crystal, symmetry, system, method, remark, magnetic moment per atom [Bohr magnetons per atom]
orthorhombic Pd3Cu5Co, "Imm2, no. 44", P = 20 GPa, DFT-LDA, -, 0.2
monoclinic In2Ni3Co, "Cm, no. 8", -, r2SCAN meta-GGA, -, 0.3
monoclinic Co2V2O7 (cobalt(II) pyrovanadate), "C2/c, no. 15", -, HSE06 hybrid DFT, -, 0.5
cubic RuScSrBaO6, "F-43m, no. 216", -, r2SCAN+rVV10, not the ground state, 0.3